| crystal | space group | system | theory | remark | result |
|---|---|---|---|---|---|
| GaAl2As3 | Pmn21 | (100) surface, 4.0 Å film | HSE06 | - | average nearest-neighbor distance ⟨d$_{NN}$⟩ 2.390 Å; distance between the top and bottom atomic planes of the slab 2.470 Å; separation of the closest pair of atoms 2.388 Å |
| CdZn2O3 | I-4m2 | (100) surface, 9.9 Å film | vdW-DF3-opt1 | - | CBM depth below vacuum 5.24 eV |
| PuOsB4 | Cmmm | (010) surface, 4.7 Å film | optPBE-vdW | not the ground state | calculated band gap 0.00 eV |
| Ag1 F6 Sb1 | Fm-3m | - | rSCAN | doubtful: it includes the strain energy of another functional's geometry | heat of formation -2.24 eV per atom |
| S2 Si1 | - | Ga substituting for Si (GaSi) in a sheet, doped with 4.17% gallium | r2SCAN+rVV10 | - | work function Φ 6.66 eV |
| Ag2CdSiS3Se | Cm | - | PBEsol | - | mean atomic volume 22.3 Å3/atom |
| Cd2 Hg2 S3 Te1 | Pm | Ga substituting for Hg (GaHg) (next to 3 S and 1 Te), 1 in every 8 substituted | HSE06 | - | calculated max. energy gap near E$_{F}$ 0.371 eV; calculated HOMO-LUMO energy gap ΔE$_{HL}$ 0.000 eV |
| Al12 Nb2 Ti1 W1 | Cmm2 | neutral W antisite on the Nb site (WNb) (site 2 of 2), 48 atoms per supercell | r2SCAN | - | average nearest-neighbor outward relaxation at the defect site -0.010 Å; maximum host-atom displacement 0.021 Å |